Calculated properties

Crystal & Symmetry & System & Method & Calculated direct band gap [eV] \\
\hline
CdI2-type calcium diiodide & No. 164 & atomically thin sheet, 2-layer & evGW0@r²SCAN & 7.843 \\
cesium tribromocuprate(II) (CsCuBr$_3$) & No. 139 & (100) slab, slab thickness = 14.6 Å & TM & 0.420 \\
KTlO$_2$ & No. 166 & (11-20) slab, slab thickness = 8.6 Å & HISS & 3.285 \\
Al2PAs & Pca21 & (100) surface, 13.6 Å film & SCAN & 1.713 \\